Calculated properties

When an isolated system of one neutral carbon atom and one neutral chromium atom (lowest electronic state found, unrestricted calculation) is calculated with scalar-relativistic ωB97M-V (remark: unlike r2SCAN's), the excess of α over β electrons at an interatomic distance of 0.5 Å is 0.00. When an isolated system of one neutral iron atom and one neutral lutetium atom (lowest electronic state found, unrestricted calculation) is calculated with scalar-relativistic ωB97M-V (remark: unlike r2SCAN's), the excess of α over β electrons at an interatomic distance of 0.3 Å is 1 and the excess of α over β electrons at an interatomic distance of 2 Å is 3. We ran scalar-relativistic LDA on an isolated pair of neutral Pd and La atoms (lowest electronic state found, spin-unrestricted) (remark: unlike r2SCAN's) and found that its excess of α over β electrons at an interatomic distance of 0.45 Å is 1 and its excess of α over β electrons at an interatomic distance of 0.7 Å is 1. When an isolated system of one neutral lithium atom and one neutral cadmium atom (lowest electronic state found, unrestricted calculation) is calculated with scalar-relativistic r²SCAN, the excess of α over β electrons at an interatomic distance of 0.1 Å is 3, the excess of α over β electrons at an interatomic distance of 0.125 Å is 3, the excess of α over β electrons at an interatomic distance of 0.15 Å is 3, the excess of α over β electrons at an interatomic distance of 0.2 Å is 3, the excess of α over β electrons at an interatomic distance of 0.25 Å is 1 and the excess of α over β electrons at an interatomic distance of 0.3 Å is 1. When an isolated system of one neutral molybdenum atom and one neutral palladium atom (lowest electronic state found, unrestricted calculation) is calculated with scalar-relativistic ωB97M-V (remark: unlike r2SCAN's), the excess of α over β electrons at an interatomic distance of 0.5 Å is 4 and the excess of α over β electrons at an interatomic distance of 1.6 Å is 2. We ran scalar-relativistic LDA on an isolated system of one neutral xenon atom and one neutral tantalum atom (lowest electronic state found, unrestricted calculation) (remark: unlike r2SCAN's) and found that its excess of α over β electrons at an interatomic distance of 2.8 Å is 3. When an isolated system of one neutral tellurium atom and one neutral lanthanum atom (lowest electronic state found, unrestricted calculation) is calculated with scalar-relativistic r²SCAN, the excess of α over β electrons at an interatomic distance of 1.5 Å is 3, the excess of α over β electrons at an interatomic distance of 1.6 Å is 3, the excess of α over β electrons at an interatomic distance of 1.8 Å is 3, the excess of α over β electrons at an interatomic distance of 2 Å is 1, the excess of α over β electrons at an interatomic distance of 2.2 Å is 1 and the excess of α over β electrons at an interatomic distance of 2.4 Å is 1. When an isolated system of one neutral sulfur atom and one neutral iron atom (lowest electronic state found, unrestricted calculation) is calculated with scalar-relativistic MP2 (remark: unlike r2SCAN's), the excess of α over β electrons at an interatomic distance of 0.9 Å is 0.00, the excess of α over β electrons at an interatomic distance of 1.1 Å is 0.00, the excess of α over β electrons at an interatomic distance of 1.2 Å is 0.00, the excess of α over β electrons at an interatomic distance of 1.3 Å is 0.00 and the excess of α over β electrons at an interatomic distance of 1.4 Å is 0.00. When an isolated system of one neutral indium atom and one neutral platinum atom (lowest electronic state found, unrestricted calculation) is calculated with scalar-relativistic r²SCAN, the excess of α over β electrons at an interatomic distance of 1.1 Å is 1, the excess of α over β electrons at an interatomic distance of 1.2 Å is 1, the excess of α over β electrons at an interatomic distance of 1.3 Å is 1, the excess of α over β electrons at an interatomic distance of 1.4 Å is 1, the excess of α over β electrons at an interatomic distance of 1.5 Å is 1 and the excess of α over β electrons at an interatomic distance of 1.6 Å is 1. When an isolated pair of neutral Hg and Tl atoms (lowest electronic state found, spin-unrestricted) is calculated with scalar-relativistic MP2 (remark: unlike r2SCAN's), the excess of α over β electrons at an interatomic distance of 1.5 Å is 1. When an isolated system of one neutral lithium atom and one neutral iodine atom (lowest electronic state found, unrestricted calculation) is calculated with scalar-relativistic MP2 (remark: unlike r2SCAN's), the excess of α over β electrons at an interatomic distance of 0.15 Å is 2. We ran scalar-relativistic CCSD(T) on an isolated system of one neutral oxygen atom and one neutral manganese atom (lowest electronic state found, unrestricted calculation) (remark: unlike r2SCAN's) and found that its excess of α over β electrons at an interatomic distance of 0.4 Å is 1.